Calculated properties

At the r2SCAN level, BeZn3Te4 (R3m) (+2.25% shear strain between [1-100] and [0001]) shows an average nearest-neighbor distance of 2.565 Å, a minimum first-shell coordination distance d_min of Te of 2.446 Å and a longest Te–X distance (X = first-shell neighbor) of 2.644 Å.
According to r2SCAN, CuPt-ordered In0.5Al0.5P (+2% uniaxial strain along [0001], other dimensions held) has an average nearest-neighbor distance of 2.430 Å, a minimum first-shell coordination distance d_min of In of 2.520 Å and a longest In–X distance (X = first-shell neighbor) of 2.591 Å.
According to PBEsol, Lu4C2SSe (P-6m2) (on the lattice of Sc4C2SSe) has an average nearest-neighbor distance of 2.417 Å and an avg. NN distance at the Lu site (3 neighbors) of 2.339 Å.
According to HSE06, La2ZnNiO6 (lanthanum zinc nickel oxide) (R-3) (on the lattice of La2ZnPtO6) has an average nearest-neighbor distance of 2.040 Å and an avg. NN distance at the Ni site (6 neighbors) of 1.910 Å.
At the HSE06 level, AuGaS2 (gold gallium sulfide) (I-42d) (remark: doubtful: two programs disagree under PBEsol) shows an average nearest-neighbor distance of 2.352 Å and a c of 10.65 Å.
According to r2SCAN, Ni3Zn intermetallic (Pm-3m) (on the lattice of Ni3Al) has an average nearest-neighbor distance of 2.493 Å and an avg. NN distance at the Zn site (12 neighbors) of 2.493 Å.
At the PBEsol level, LiSrAs (lithium strontium arsenide) (P-6m2) (on the lattice of LiBaAs) shows an average nearest-neighbor distance of 2.869 Å and an avg. NN distance at the Sr site (12 neighbors) of 3.434 Å.
According to r2SCAN, MgGaAlSeS2Te (P1) (+1.6% biaxial strain in the (001) plane, other dimensions held) has an average nearest-neighbor distance of 2.381 Å, a minimum first-shell coordination distance d_min of S of 2.274 Å and a longest S–X distance (X = first-shell neighbor) of 2.515 Å.
According to r2SCAN, Sn4SSeTe2 (R-3m) (on the lattice of Pb4SSeTe2) has an average nearest-neighbor distance of 3.110 Å and an avg. NN distance at the Sn site (6 neighbors) of 3.153 Å.
According to r2SCAN, W2AlC (tungsten aluminum carbide) (P6_3/mmc) (-2.25% biaxial strain in the (10-10) plane, other dimensions held) has an average nearest-neighbor distance of 2.254 Å, a minimum first-shell coordination distance d_min of Al of 2.704 Å and a longest Al–X distance (X = first-shell neighbor) of 2.966 Å.
At the r2SCAN level, Ba2AuBi intermetallic (Fm-3m) (on the lattice of Ba2AuSb) shows an average nearest-neighbor distance of 3.580 Å and an avg. NN distance at the Bi site (8 neighbors) of 3.580 Å.
According to r2SCAN, AlZn3 intermetallic (Pm-3m) (on the lattice of AlPd3) has an average nearest-neighbor distance of 2.738 Å and an avg. NN distance at the Zn site (12 neighbors) of 2.738 Å.
At the r2SCAN level, W3ZrTi2N6 (tungsten zirconium titanium nitride) (P4/mmm) (on the lattice of Hf3ZrTi2N6) shows an average nearest-neighbor distance of 2.156 Å and an avg. NN distance at the W site (6 neighbors) of 2.234 Å.
At the r2SCAN level, MgCaO2 (magnesium calcium oxide) (Pmmn) (on the lattice of MgCdO2) shows an average nearest-neighbor distance of 2.153 Å and an avg. NN distance at the Ca site (6 neighbors) of 2.321 Å.
At the r2SCAN level, chalcopyrite ZnSnSb2 (+3.6% biaxial strain in the (001) plane, other dimensions held) shows an average nearest-neighbor distance of 2.762 Å, a minimum first-shell coordination distance d_min of Sn of 2.891 Å and a longest Sn–X distance (X = first-shell neighbor) of 2.891 Å.
At the r2SCAN level, Nb4SnC2P (P-6m2) (on the lattice of Nb4GaC2P) shows an average nearest-neighbor distance of 2.315 Å and an avg. NN distance at the Sn site (6 neighbors) of 2.911 Å.
At the HSE06 level, Cd2Zn3S2Se3 (R3m) (+2% biaxial strain in the (11-20) plane, other dimensions held) shows an average nearest-neighbor distance of 2.487 Å, a minimum first-shell coordination distance d_min of Cd of 2.552 Å and a longest Cd–X distance (X = first-shell neighbor) of 2.687 Å.
According to r2SCAN, B2 RuAl (Pm-3m) (-3.6% uniaxial strain along [001], other dimensions held) has an average nearest-neighbor distance of 2.552 Å, a minimum first-shell coordination distance d_min of Ru of 2.552 Å and a longest Ru–X distance (X = first-shell neighbor) of 2.552 Å.
At the r2SCAN level, Na2ZnSnCl6 (R3) (on the lattice of Na2CdSnCl6) shows an average nearest-neighbor distance of 2.570 Å and an avg. NN distance at the Zn site (6 neighbors) of 2.564 Å.
According to r²SCAN+D3(BJ), 1T-HfSe2 (P-3m1) (-2.4% uniaxial strain along [11-20], other dimensions held) has an average nearest-neighbor distance of 2.646 Å, a minimum first-shell coordination distance d_min of Se of 2.646 Å and a longest Se–X distance (X = first-shell neighbor) of 2.664 Å.
According to r2SCAN, TiV2Au intermetallic (F-43m) (on the lattice of TiV2Ir) has an average nearest-neighbor distance of 2.623 Å and an avg. NN distance at the Au site (8 neighbors) of 2.623 Å.
At the PBEsol level, InAlAsBi (Pmmn) (on the lattice of InAlAsSb) shows an average nearest-neighbor distance of 2.798 Å and an avg. NN distance at the Bi site (7 neighbors) of 2.982 Å.
At the r2SCAN level, In2Al3P3As2 (R3m) (on the lattice of In2Ga3P3As2) shows an average nearest-neighbor distance of 2.431 Å and an avg. NN distance at the Al site (4 neighbors) of 2.433 Å.
At the PBEsol level, ZrPdGe (zirconium palladium germanide) (F-43m) (on the lattice of ZrPdSn) shows an average nearest-neighbor distance of 2.732 Å and an avg. NN distance at the Ge site (4 neighbors) of 2.732 Å.